Compound, Case, Functional, Remark, Adsorbate-induced VL shift vs. the surface before adsorption [eV]
β-Si₃N₄(0001) slab terminated by 6.0 NH₂ and 6.0 NH per square nanometer of surface, "adsorbed product of the step Hf-N-H* + TaCl5 → Hf-N-TaCl4* + HCl (earlier: HfCl4 binds at N-H and loses Cl as HCl, then NH3 replaces the grafted group's Cl with NH2, releasing HCl (three times)), θ = 0.67 nm⁻²", r2SCAN on r2SCAN+rVV10 geometries, the product may have lower forms, 2.28